First-principles data

Crystal & System & Functional & Remark & Average length of the bonds undergoing the stretching vibration [Å] \\
\hline
α-cristobalite SiO$_2$(101) surface with 4.9 single silanol groups per nm² & band of the O-H stretch of weakly hydrogen-bonded OH bonded to Si (the lower in wavenumber of 2 such; one mode per cell) at the reacting site after the step O-SiMe3* + ZnEt2 → O-ZnEt* + SiMe3Et (earlier: SiMe3(NMe2) binds at O-H and loses NMe2 as HNMe2), A$_{cell}$ = 1.6 nm² & rev-vdW-DF2 & the product may have lower forms & 0.981 \\